## Nb at the Σ13 (431)[-111] symmetric tilt grain boundary in bcc Mo, one solute atom per 1.01 nm²
RPBE results
remark: the same calculation in r2SCAN missed its lab check
energy change on moving the solute from a substitutional site in bulk Mo to the most stable segregation site: -0.26 eV